When Ir (iridium) (ε = -2.25% along [111], all other strain components zero) is calculated with PBEsol, the resistivity at 300 K is 3.9 μΩ cm. When unstrained Ir (ccp, Fm-3m) is measured, the resistivity is 4.71 μΩ cm (273 K).